Rb2KPdF6 (space group I4/m, No. 87) / vdW-DF3-opt1 / volume 17 Å³ per atom
BaSr3ZnCd (space group Amm2) / GGA-PBEsol / polycrystalline P-wave velocity 2.916 km/s / S-wave velocity of the polycrystalline material 1.744 km/s / Debye temperature from elastic constants 170.8 K
La2Ag3Zn (space group Cm, No. 8) / PET-OMat-S (machine-learned potential) / ΔEf -0.3 eV atom⁻¹
WRu4Al3 (space group I4/mmm, No. 139) / r2SCAN+rVV10 / density of states N(E) averaged over approximately EF ± 0.2 eV 0.297 states/eV per atom